Computed values

gaseous GaBr, name: gallium monobromide by binary-encounter-Bethe (BEB) theory on G0W0 levels//ωB97X-D3(BJ) (remark: not checked against measurements) -> electron-impact ionization rate constant (Maxwellian EEDF, T_e = 2 eV) 4.2e-16 m³/s, electron-impact ionization rate constant (Maxwellian EEDF, T_e = 3 eV) 3e-15 m³/s, electron-impact ionization rate constant (Maxwellian EEDF, T_e = 5 eV) 1.7e-14 m³/s, electron-impact ionization rate constant (Maxwellian EEDF, T_e = 10 eV) 7.1e-14 m³/s
gaseous In(MeCp)Me, name: methyl(methylcyclopentadienyl)indium by binary-encounter-Bethe (BEB) theory on G0W0 levels//ωB97X-D3(BJ) (remark: not checked against measurements) -> electron-impact ionization rate constant (Maxwellian EEDF, T_e = 2 eV) 1.6e-15 m³/s, electron-impact ionization rate constant (Maxwellian EEDF, T_e = 3 eV) 8.7e-15 m³/s, electron-impact ionization rate constant (Maxwellian EEDF, T_e = 5 eV) 4.3e-14 m³/s, electron-impact ionization rate constant (Maxwellian EEDF, T_e = 10 eV) 1.9e-13 m³/s
gaseous HfF(NMe2), name: (dimethylamido)fluorohafnium by binary-encounter-Bethe (BEB) theory on G0W0 levels//ωB97X-D3(BJ) (remark: not checked against measurements) -> electron-impact ionization rate constant (Maxwellian EEDF, T_e = 2 eV) 1.9e-15 m³/s, electron-impact ionization rate constant (Maxwellian EEDF, T_e = 3 eV) 8.3e-15 m³/s, electron-impact ionization rate constant (Maxwellian EEDF, T_e = 5 eV) 3.4e-14 m³/s, electron-impact ionization rate constant (Maxwellian EEDF, T_e = 10 eV) 1.3e-13 m³/s
gaseous BH3(py), name: trihydrido(pyridine)boron by binary-encounter-Bethe (BEB) theory on G0W0 levels//ωB97X-D3(BJ) (remark: not checked against measurements) -> electron-impact ionization rate constant (Maxwellian EEDF, T_e = 2 eV) 4.1e-16 m³/s, electron-impact ionization rate constant (Maxwellian EEDF, T_e = 3 eV) 3.4e-15 m³/s, electron-impact ionization rate constant (Maxwellian EEDF, T_e = 5 eV) 2.2e-14 m³/s, electron-impact ionization rate constant (Maxwellian EEDF, T_e = 10 eV) 1.1e-13 m³/s
gaseous PMe2(iPr), name: isopropyldimethylphosphine by binary-encounter-Bethe (BEB) theory on G0W0 levels//ωB97X-D3(BJ) (remark: not checked against measurements) -> electron-impact ionization rate constant (Maxwellian EEDF, T_e = 2 eV) 6.2e-16 m³/s, electron-impact ionization rate constant (Maxwellian EEDF, T_e = 3 eV) 4.5e-15 m³/s, electron-impact ionization rate constant (Maxwellian EEDF, T_e = 5 eV) 2.8e-14 m³/s, electron-impact ionization rate constant (Maxwellian EEDF, T_e = 10 eV) 1.4e-13 m³/s
gaseous HfCl3(NMe2), name: trichloro(dimethylamido)hafnium by binary-encounter-Bethe (BEB) theory on G0W0 levels//ωB97X-D3(BJ) (remark: not checked against measurements) -> electron-impact ionization rate constant (Maxwellian EEDF, T_e = 2 eV) 4.5e-16 m³/s, electron-impact ionization rate constant (Maxwellian EEDF, T_e = 3 eV) 4.1e-15 m³/s, electron-impact ionization rate constant (Maxwellian EEDF, T_e = 5 eV) 2.9e-14 m³/s, electron-impact ionization rate constant (Maxwellian EEDF, T_e = 10 eV) 1.6e-13 m³/s
gaseous PH(iPr), name: hydrido(isopropyl)phosphorus by binary-encounter-Bethe (BEB) theory on G0W0 levels//ωB97X-D3(BJ) (remark: not checked against measurements) -> electron-impact ionization rate constant (Maxwellian EEDF, T_e = 2 eV) 4.1e-16 m³/s, electron-impact ionization rate constant (Maxwellian EEDF, T_e = 3 eV) 3.1e-15 m³/s, electron-impact ionization rate constant (Maxwellian EEDF, T_e = 5 eV) 1.9e-14 m³/s, electron-impact ionization rate constant (Maxwellian EEDF, T_e = 10 eV) 9.7e-14 m³/s
gaseous Zr(NH2)2(NMe2), name: diamido(dimethylamido)zirconium by binary-encounter-Bethe (BEB) theory on G0W0 levels//ωB97X-D3(BJ) (remark: not checked against measurements) -> electron-impact ionization rate constant (Maxwellian EEDF, T_e = 2 eV) 2.3e-15 m³/s, electron-impact ionization rate constant (Maxwellian EEDF, T_e = 3 eV) 1e-14 m³/s, electron-impact ionization rate constant (Maxwellian EEDF, T_e = 5 eV) 4.3e-14 m³/s, electron-impact ionization rate constant (Maxwellian EEDF, T_e = 10 eV) 1.7e-13 m³/s